crystal, symmetry, method, result
HfOBr2, Immm, r²SCAN+rVV10, ΔHf -2.3 eV per atom
BeGeAs2, I-42d, hybrid DFT (HSE06), calculated Eg (direct) 1.70 eV; theoretical density 4.87 g/cm³; energy relative to competing phases -63 meV per atom